Compound & Space group & Method & Elastic Debye temperature [K] \\
\hline
CuAu-ordered InGaP2 & P-4m2 & PET-MAD-S 1.6+D3(BJ) (machine-learned potential) & 345.8 \\